First-principles data

amorphous SiO2 with 1.4 free OH per nm², top Si atom (originally bonded to 4 O) carrying 3 HCOO (the surface has 3 H on its O atoms), 1.45 nm² cell
functional: r2SCAN+rVV10
remark: a state is an ion pair, not a neutral adsorbed molecule; a state may be metastable; another Si also takes a fifth neighbour, which the equation doesn't show; one patch of a glass that a learned potential made; the site is in a strained three-membered ring; the surface is metastable, as it has a lower form
outward atomic displacement of Si: 1.14 angstrom
number of surface bonds retained by the Si atom: 0